Calculated properties

| compound | system | functional | remark | result |
|---|---|---|---|---|
| K-for-Ta substitution in amorphous Ta50Si20N30 | sample mean, one value per site | DFT-r2SCAN | not checked against measurements; a learned potential made the glass; some hops end in hardly any well; only 1 site gave a value; sites were chosen for an easy hop of the host's atom | Em (hop into adjacent Ta vacancy) 0.88 eV; ΔEa vs Ta self-diffusion, vacancy hop (barrier difference − binding) -1.97 eV |
| B-for-Ta substitution in amorphous Ta4N | sample mean, one value per site | DFT-r2SCAN | not checked against measurements; a learned potential made the glass; sites were chosen for an easy hop of the host's atom | Em (hop into adjacent Ta vacancy) 1.11 eV |
| Pt on Ta's site in amorphous Ta50C25N25 | mean over sites | RPBE on r2SCAN geometries | not checked against measurements; a learned potential made the glass; some hops end in hardly any well; sites were chosen for an easy hop of the host's atom | Em (hop into adjacent Ta vacancy) 0.56 eV |